First-principles data

Q: What does ωB97X-D3(BJ) give for the gas-phase reaction MoOF4 + SiCl(OSiH3)3 → Mo(OSi(OSiH3)3)ClF4 (second reactant: a molecular model of a chloride; surface modeled: silica)?
A: The Hirshfeld partial charge on the Mo atom of the first reactant is 1.13 e, the length of the silicon–chlorine bond that reacts in the second reactant is 2.06 angstrom, the Mayer bond order (MBO) of the reactive Si–Cl bond in the second reactant is 1.12 and the reaction-site Si charge in the second reactant from Hirshfeld population analysis is 0.57 e.